crystal & symmetry & case & functional & remark & result \\
\hline
Ni5V (100) surface & Cmmm, orthorhombic & 5.2 Å thin film & r2SCAN & - & N(E) within ~0.2 eV of E_F 1.205 states/eV per atom \\
Cu3Ni (001) surface & Pmmn, orthorhombic & 8.6 Å thin film & LDA & - & N(E) within ~0.2 eV of E_F 0.475 states/eV per atom \\
TiCu2Al & Fm-3m & (110) surface, 4.2 Å film & r²SCAN+D3(BJ) & - & N(E) within ~0.2 eV of E_F 0.881 states/eV per atom \\
Pd2P & Fm-3m & (110) surface, 10.0 Å film & r2SCAN & - & N(E) within ~0.2 eV of E_F 0.640 states/eV per atom \\
Co2ScTi & - & (110) slab, around 8 angstroms thick, outermost scandium swapped out for magnesium & HSE06 & - & N(E) within ~0.2 eV of E_F 0.562 states/eV per atom \\
MoNb2W2 & Fmm2, orthorhombic & - & vdW-DF3-opt2 & - & N(E) within ~0.2 eV of E_F 0.549 states/eV per atom \\
MoTaW2 (110) surface & P4mm, tetragonal & 4.5 Å thin film & PBEsol & - & N(E) within ~0.2 eV of E_F 1.183 states/eV per atom \\
B2FeNi & P21/m, monoclinic & - & PBEsol & - & N(E) within ~0.2 eV of E_F 0.465 states/eV per atom \\
Mg8NiPt2 (110) surface & C2/m, monoclinic & 8.5 Å thin film & r2SCAN & - & N(E) within ~0.2 eV of E_F 0.401 states/eV per atom \\
AgAu2Zn4 (0001) surface & R-3m, rhombohedral & 6.9 Å thin film & HSE06 & - & N(E) within ~0.2 eV of E_F 0.305 states/eV per atom \\
Ga2NY4 (001) surface & I4/mmm, tetragonal & 7.4 Å thin film & r2SCAN & - & N(E) within ~0.2 eV of E_F 0.522 states/eV per atom \\
NiS2 (100) surface & Pnnm, orthorhombic & 13.6 Å thin film & r2SCAN & - & N(E) within ~0.2 eV of E_F 0.774 states/eV per atom \\
AlIn2Sb3 (100) surface & Pmmn, orthorhombic & 12.5 Å thin film & HSE06 & - & N(E) within ~0.2 eV of E_F 0.328 states/eV per atom \\
Se8TaZr3 & R-3m, rhombohedral & 2D form, N = 2 layers & rVV10 & - & N(E) within ~0.2 eV of E_F 0.370 states/eV per atom \\
BiCs2F6 & Fm-3m, cubic & - & r²SCAN+SOC & - & N(E) within ~0.2 eV of E_F 0.547 states/eV per atom \\
CsF2 & I4/mmm, tetragonal & - & HSE06 & - & N(E) within ~0.2 eV of E_F 0.470 states/eV per atom; mean carrier speed at the Fermi energy 4.994 10⁵ m/s \\
CuNi3Sn2Sb & Cm & (010) surface, 4.0 Å film & HSE06 & - & N(E) within ~0.2 eV of E_F 0.539 states/eV per atom \\
Co3Pd2Pt & - & (100) slab, ≈11-Å-thick layer with the outermost Pd substituted by Ni, indices in the ordered crystal's lattice basis & HISS & - & N(E) within ~0.2 eV of E_F 0.225 states/eV per atom; near-E_F spin polarization -7.47 %; largest on-site spin moment 2.412 μ_B \\
GeMoPt2Si2 (110) surface & Pmc21, orthorhombic & 9.8 Å thin film & PBEsol & - & N(E) within ~0.2 eV of E_F 0.387 states/eV per atom \\
Al4Co3 (10-11) surface & R-3m, rhombohedral & 6.8 Å thin film & PBEsol & - & N(E) within ~0.2 eV of E_F 0.669 states/eV per atom; near-E_F spin polarization -17.32 %; largest on-site spin moment 0.791 μ_B \\
Al3CuRu2 & P4/mmm, tetragonal & - & PBEsol & - & N(E) within ~0.2 eV of E_F 0.371 states/eV per atom; G_Hill 102.9 GPa; polycrystalline Young's modulus (Hill) 259.7 GPa; elastic constant C11 294.8 GPa; elastic constant C12 133.7 GPa; elastic constant C13 114.7 GPa \\
Mo2TaW2 (0001) surface & R-3m, rhombohedral & 4.6 Å thin film & r²SCAN+SOC & - & N(E) within ~0.2 eV of E_F 1.083 states/eV per atom \\
NiRu5 (10-10) surface & R32, rhombohedral & 4.0 Å thin film & r2SCAN & - & N(E) within ~0.2 eV of E_F 1.381 states/eV per atom \\
In3Pt2Sr (110) surface & Cmcm, orthorhombic & 13.5 Å thin film & PBEsol & - & N(E) within ~0.2 eV of E_F 0.514 states/eV per atom \\
CNb2Se2 & P-3m1, trigonal & - & LDA (VWN) & - & N(E) within ~0.2 eV of E_F 0.209 states/eV per atom \\
AlLaZn & Imm2, orthorhombic & - & WC & - & N(E) within ~0.2 eV of E_F 0.550 states/eV per atom \\
Al3Co2Mn (110) surface & P4/mmm, tetragonal & 4.0 Å thin film & PBEsol & - & N(E) within ~0.2 eV of E_F 1.083 states/eV per atom; near-E_F spin polarization -24.73 %; largest on-site spin moment 2.987 μ_B \\
BW2 & I4/mcm, tetragonal & - & PBEsol & - & N(E) within ~0.2 eV of E_F 0.578 states/eV per atom \\
FeMn4Ni4Pt & P4/m, tetragonal & - & PBEsol & - & N(E) within ~0.2 eV of E_F 0.785 states/eV per atom; near-E_F spin polarization -47.20 %; G_Hill 61.74 GPa; polycrystalline Young's modulus (Hill) 165.7 GPa; elastic constant C11 270.0 GPa; elastic constant C12 110.0 GPa \\
C4HfNbTi2 (010) surface & Cm, monoclinic & 7.8 Å thin film & GAM & - & N(E) within ~0.2 eV of E_F 0.313 states/eV per atom \\
Sc2InN & P63/mmc & (10-10) surface, 5.6 Å film & r2SCAN & - & N(E) within ~0.2 eV of E_F 0.749 states/eV per atom \\
Ca2Sn2AsP & P4mm & (110) surface, 5.9 Å film & BEEF-vdW & doubtful & N(E) within ~0.2 eV of E_F 0.412 states/eV per atom \\